Calculated properties

Calculations on Cu at the Ga position (Cu_Ga) in gallium mononitride (charge -2, atom: Cu with 4 N at 2.03 to 2.08 Å, part of the defect) with r²SCAN ΔSCF (remark: such values missed their lab check, which had only other elements) yield a core-level Cu 2p binding-energy shift (relative to interstitial Cu at charge +1) of -4.21 eV, an initial-state part of the Cu 2p shift (relative to interstitial Cu at charge +1) of -3.88 eV and a final-state (screening) part of the Cu 2p shift (relative to interstitial Cu at charge +1) of -0.33 eV.